DFT results

Formula; System; Theory; Remark; Molecular ΔE_ads (negative for binding) [eV]
methylated amorphous SiO₂ with 2.8 × 10¹⁴ Si-CH₃/cm² and 1.4 × 10¹⁴ OH/cm² (SiOCH model); "MoCl5 adsorbed on a full inhibitor layer of (dimethylamino)trimethylsilane (bound by SiMe3(NMe2) + H* → SiC3H9* + C2H7N; 0.7 per nm²), in-plane cell area 1.45 nm²"; optB88-vdW//r2SCAN+rVV10; "not checked against measurements; one patch of a glass that a learned potential made; the slab may have a lower form"; -0.74